Formula  Space group  Case  Functional  Result
Li4Ca3AlPN6  Cm  -  DFT-r2SCAN  V/N 11.4 Å3/atom
Ti3Mo4  R-3m  (01-15) surface  DFT-r2SCAN  vacuum work function 3.60 eV
GdGe39SbTe8Se31  P1  -  DFT-r2SCAN  mass density 5.27 g/cm3; E_compound − E_competing phases 90 meV per atom; atomisation energy per atom 3.35 eV atom⁻¹
BiSc3Ge12Se18  R-3  -  r2SCAN+rVV10  ΔE_f -0.58 eV atom⁻¹
NbNi2  Immm  -  revTPSS  V/N 12.7 Å3/atom
CsTi6O6N3  P-31m  -  DFT-r2SCAN  net magnetic moment μ 0.00 μB per atom
paramelaconite (Cu4O3)  -  -  r2SCAN+U  compression modulus 137 GPa
zinc-blende MnSe  F-43m  -  r2SCAN+rVV10  net magnetic moment μ 0.00 μB per atom
W3Ni4Pt2  Cmcm  -  DFT-r2SCAN  net magnetic moment μ 0.00 μB per atom
YThAsO2  C2/m  -  r2SCAN+rVV10  compression modulus 129 GPa
WReOs2  Cmcm  -  DFT-r2SCAN  ΔE_f 0.00 eV atom⁻¹
Ni2IrGa3  Cmmm  -  DFT-r2SCAN  ΔE_f -0.43 eV atom⁻¹
Sc3C2  C2/m  (10-1) surface  DFT-r2SCAN  vacuum work function 3.08 eV
Cd6Te5S  P31m  -  DFT-r2SCAN  optical dielectric constant calculated with r2SCAN 7.06
Ba4As2Se  Pnma  -  DFT-r2SCAN  V/N 38.5 Å3/atom
La4YON4  C2/m  -  r2SCAN+rVV10  ΔE_f -2.02 eV atom⁻¹